AlP (F-43m) with Cd on 1.56% of the Al sites (3.8×10²⁰ cm⁻³), periodic array of neutral dopants, at the undoped r2SCAN lattice, no spin-orbit coupling; TASK on r²SCAN geometries (remark: not checked against measurements; its carriers are neither clearly free nor bound; the valence band edge is ill-defined); shift of the lowest VBM sublevel (doped − undoped): -0.171 eV; SW of the lowest VBM sublevel: 37 %; change in energy with doping of the next-to-lowest level arising from valence band edge splitting: 0.152 eV; second-lowest-sublevel spectral weight of the split valence band edge E$_{v}$: 61 %
Zn-doped cubic BN (F-43m) with 1.56% of the B sites substituted (1.3×10²¹ cm⁻³), non-SOC calculation, ordered array of neutral impurities, host at its undoped r2SCAN lattice constants; r2SCAN (remark: not checked against measurements; its carriers are neither clearly free nor bound; the valence band edge is ill-defined); ΔE on doping, lowest split VBM level (minority spin): -0.265 eV; minority-spin spectral weight of the lowest level of the split valence band edge: 56 %; energy of the second-lowest minority-spin VBM-derived level relative to the undoped VBM: 0.441 eV; spectral weight of the 2nd-lowest sublevel of the split VB edge for minority spin: 41 %
Si (Fd-3m) with O on 0.781% of the Si sites (3.9×10²⁰ cm⁻³), periodic array of neutral dopants, at the undoped r2SCAN lattice, site symmetry mm2, no spin-orbit coupling; TASK on r²SCAN geometries (remark: not checked against measurements); shift of the lowest VBM sublevel (doped − undoped): -0.076 eV; SW of the lowest VBM sublevel: 58 %; change in energy with doping of the next-to-lowest level arising from valence band edge splitting: 0.018 eV; second-lowest-sublevel spectral weight of the split valence band edge E$_{v}$: 32 %
InN:Ge (P6₃mc) with [Ge] = 4.5×10²⁰ cm⁻³ (1.39% of In sites), periodic array of neutral dopants, at the undoped r2SCAN lattice, no spin-orbit coupling; LAK on r²SCAN geometries (remark: not checked against measurements); shift of the lowest VBM sublevel (doped − undoped): -0.281 eV; SW of the lowest VBM sublevel: 8 %; change in energy with doping of the next-to-lowest level arising from valence band edge splitting: 0.003 eV; second-lowest-sublevel spectral weight of the split valence band edge E$_{v}$: 89 %
Zn$_{2}$SnO$_{4}$ (P$_{4122}$) with 12.5% Hf substitution for Zn (3.1×10²¹ cm⁻³), periodic array of neutral dopants, site beside 6 O, at the undoped r2SCAN lattice, site symmetry 1, no spin-orbit coupling; HSE06 on r²SCAN geometries (remark: not checked against measurements; another form is close in energy, and other methods may prefer it); shift of the lowest VBM sublevel (doped − undoped): -0.219 eV; SW of the lowest VBM sublevel: 9 %; change in energy with doping of the next-to-lowest level arising from valence band edge splitting: -0.028 eV; second-lowest-sublevel spectral weight of the split valence band edge E$_{v}$: 47 %
GaAs (F-43m) at a substitutional Ti doping level of 6.9×10²⁰ cm⁻³ (Ga-site dopant fraction x = 3.12%), periodic array of neutral dopants, at the undoped r2SCAN lattice, site symmetry -42m, no spin-orbit coupling; LAK on r²SCAN geometries (remark: not checked against measurements; another form is close in energy, and other methods may prefer it); change in energy with doping of the lowest level split from the top of the valence band, for majority spin: -0.136 eV; spectral weight of the lowest component of the split valence band maximum in the majority-spin channel: 30 %; energy shift on doping of the second-lowest component of the split valence band maximum in the majority-spin channel: -0.089 eV; majority-spin spectral weight of the second-lowest level of the split valence band edge: 63 %
AlSb (F-43m) at a substitutional O doping level of 2.7×10²⁰ cm⁻³ (Sb-site dopant fraction x = 1.56%), periodic array of neutral dopants, at the undoped r2SCAN+rVV10 lattice, site symmetry 3m, no spin-orbit coupling; LAK on r²SCAN geometries (remark: not checked against measurements); change in energy with doping of the lowest level split from the top of the valence band, for majority spin: -0.064 eV; spectral weight of the lowest component of the split valence band maximum in the majority-spin channel: 18 %; energy shift on doping of the second-lowest component of the split valence band maximum in the majority-spin channel: -0.018 eV; majority-spin spectral weight of the second-lowest level of the split valence band edge: 62 %; shift on doping of the third-lowest level into which the valence band edge splits, majority spin: 0.087 eV; share of spectral weight in the third-lowest sublevel of the split VBM, majority spin: 14 %
α-Ga$_{2}$O$_{3}$ (R-3c) doped with Zr on 6.25% of the Ga sites (2.6×10²¹ cm⁻³), periodic array of neutral dopants, at the undoped r2SCAN lattice, no spin-orbit coupling; TASK on r²SCAN geometries (remark: not checked against measurements; dopant states pin the Fermi level, so the carrier count is an estimate); shift of the lowest VBM sublevel (doped − undoped): -0.276 eV; SW of the lowest VBM sublevel: 8 %; change in energy with doping of the next-to-lowest level arising from valence band edge splitting: -0.120 eV; second-lowest-sublevel spectral weight of the split valence band edge E$_{v}$: 84 %
AlAs (F-43m) with Ge on 3.12% of the As sites (6.8×10²⁰ cm⁻³), periodic array of neutral dopants, at the undoped r2SCAN lattice, no spin-orbit coupling; TASK on r²SCAN geometries (remark: not checked against measurements); shift of the lowest VBM sublevel (doped − undoped): -0.373 eV; SW of the lowest VBM sublevel: 21 %; change in energy with doping of the next-to-lowest level arising from valence band edge splitting: 0.215 eV; second-lowest-sublevel spectral weight of the split valence band edge E$_{v}$: 78 %
Si (Fd-3m) with Zn on 0.781% of the Si sites (3.9×10²⁰ cm⁻³), periodic array of neutral dopants, at the undoped r2SCAN lattice, no spin-orbit coupling; LAK on r²SCAN geometries (remark: not checked against measurements; its carriers are neither clearly free nor bound; the valence band edge is ill-defined); ΔE on doping, lowest split VBM level (minority spin): -0.231 eV; minority-spin spectral weight of the lowest level of the split valence band edge: 43 %; energy of the second-lowest minority-spin VBM-derived level relative to the undoped VBM: 0.307 eV; spectral weight of the 2nd-lowest sublevel of the split VB edge for minority spin: 55 %
In2O3 (Ia-3) with H on 1.04% of the O sites (4.8×10²⁰ cm⁻³), periodic array of neutral dopants, at the undoped r2SCAN lattice, no spin-orbit coupling; r2SCAN (remark: not checked against measurements); shift of the lowest VBM sublevel (doped − undoped): -0.147 eV; SW of the lowest VBM sublevel: 8 %; change in energy with doping of the next-to-lowest level arising from valence band edge splitting: -0.003 eV; second-lowest-sublevel spectral weight of the split valence band edge E$_{v}$: 90 %
2H-MoTe$_{2}$ (P63/mmc) with 6.25% of the Te atoms replaced by O (1.6×10²¹ cm⁻³), bulk layered crystal, periodic array of neutral dopants, at the undoped r2SCAN+rVV10 lattice, no spin-orbit coupling; TASK on r²SCAN+rVV10 geometries (remark: not checked against measurements); shift of the lowest VBM sublevel (doped − undoped): -0.428 eV; SW of the lowest VBM sublevel: 31 %; change in energy with doping of the next-to-lowest level arising from valence band edge splitting: 0.356 eV; second-lowest-sublevel spectral weight of the split valence band edge E$_{v}$: 59 %
substitutionally Cl-doped w-CdSe (P6₃mc), Cl_Se at 1.39% site fraction of the Se sublattice, 2.4×10²⁰ cm⁻³, periodic array of neutral dopants, at the undoped r2SCAN+rVV10 lattice, no spin-orbit coupling; LAK on r²SCAN geometries (remark: not checked against measurements); shift of the lowest VBM sublevel (doped − undoped): -0.255 eV; SW of the lowest VBM sublevel: 8 %; change in energy with doping of the next-to-lowest level arising from valence band edge splitting: -0.004 eV; second-lowest-sublevel spectral weight of the split valence band edge E$_{v}$: 90 %